Simulation summary

Q: What does DD-RSH-CAM+SOC give for Ga4Al4TeSe7 [P3m1] (-1% [11-20] uniaxial strain)?
A: The calculated energy gap is 1.21 eV.

Task: estimate the MN15 result for LiBaSb [P63/mmc].
Answer: calculated energy gap 2.30 eV

Q: What does hybrid DFT (HSE06) give for NbAuAl [P-6m2] (in the HfAuAl lattice)?
A: The calculated energy gap is 0.00 eV.

Task: estimate the DFT (LDA) result for Al5N2P2As [Imm2] (in the Ga5N2P2As lattice).
Answer: calculated energy gap 0.99 eV

Task: estimate the WC result for Cs2ZnF5 [P4/mmm] (biaxial ε_∥ = +1%, (001) plane).
Answer: calculated energy gap 0.00 eV

Q: What does r²SCAN+rVV10 give for Cu3Sn [I4/mmm]?
A: The calculated energy gap is 0.00 eV.
As measured, Cu3Sn (phase not stated) has a band gap of 0 eV (a metal, no gap).

Q: What does HSEsol give for YPdAu4 [R3m]?
A: The calculated energy gap is 0.00 eV.

Q: What does DFT (r2SCAN) give for In2BiSbSe4 [P2/m] (biaxial ε_∥ = +1.6%, (001) plane)?
A: The calculated energy gap is 0.00 eV.